Calculated properties

- [Co(OH)$_4$(H$_2$O)$_2$]⁻ in aqueous solution, singlet octahedral complex: ωB97M-V/SMD//B3LYP-D4 with no outer waters lowest Wiberg bond order from Co to hydroxide 0.41, highest Wiberg bond order from Co to hydroxide 0.52, Wiberg bond order from Co to water 0.21
- [Co(OH)$_3$(H$_2$O)$_3$] in aqueous solution, singlet octahedral complex: ωB97M-V/SMD//B3LYP-D4 with no outer waters lowest Wiberg bond order from Co to hydroxide 0.54, highest Wiberg bond order from Co to hydroxide 0.55, Wiberg bond order from Co to water 0.22